First-principles data

AlInN2 (P4/mmm) | DFT-PBEsol | calculated smallest direct gap: 2.188 eV [lab value: Al0.5In0.5N (alloy, wurtzite, P63mc): optical gap 2.56 eV (film, sputtered on sapphire, degenerate n-type 10^20-10^21 cm-3, Burstein-Moss shifted)]
Al2NP (P-6m2) | HSE03 | calculated smallest direct gap: 0.450 eV
cubic cesium tribromogermanate | DFT (LDA) | Poisson's ratio (Hill average): 0.266 | longitudinal speed of sound in a polycrystal: 3.364 km/s | transverse speed of sound in a polycrystal: 1.900 km/s | elastic Debye temperature: 199.3 K
TaMoS3Se (P3m1) | optB88-vdW | density of states within about 0.2 eV of the Fermi level: 0.441 states/eV per atom
ZrWSiN (R3m) | DFT-r2SCAN | volume: 14.3 Å³ per atom
Fe3Pt2Pd3Ni4 (P2/m) | DFT-r2SCAN | density of states within about 0.4 eV of the Fermi level: 0.620 states/eV per atom | spin polarisation near the Fermi level: -54.09 % | largest spin moment on one atom: 3.386 μB
Ba2TiZrO6 (P4/mmm), at 4.5 GPa | DFT (LDA) (remark: doubtful) | hole mass (harmonic mean over directions): 1.202 m_e
hcp palladium (P6_3/mmc) | DFT-r2SCAN (remark: without LO-TO splitting) | top optical phonon: 213 cm⁻¹
GeSe (germanium(II) selenide), 2D slab | DFT-PBE | lattice constant a: 3.979 Å | lattice constant b: 4.248 Å | mean distance to the nearest neighbour: 2.539 Å | height between the outermost atoms: 2.614 Å
ReSTe (P-6m2) | DFT (LDA) | density of states within about 0.2 eV of the Fermi level: 0.849 states/eV per atom
SnBiSbTe4, 2D slab | DFT-r2SCAN | lowest optical phonon at the zone centre (negative if imaginary): 27.77 cm⁻¹
TaReTe4 (P-6m2) | PW91 | density of states within about 0.2 eV of the Fermi level: 0.798 states/eV per atom
V6GeSi (Pm-3) | SevenNet-0 (machine-learned potential) | energy of formation: -0.40 eV per atom
Hf2ZrO6 (Immm) | PET-OMAD-S (machine-learned potential) | volume: 10.7 Å³ per atom
La2ScLuO6 (Pm), -0.5% uniaxial strain along [001] | DFT-PBE | longest distance from Sc to its first shell of neighbours: 2.049 Å | mean transverse strain: 0.158 %
Zn2SSe (P3m1) | DFT-PBE | lowest optical phonon at the zone centre (negative if imaginary): 59.33 cm⁻¹ | mean electronic relative permittivity: 6.485 | long-wavelength refractive index (mean over directions): 2.547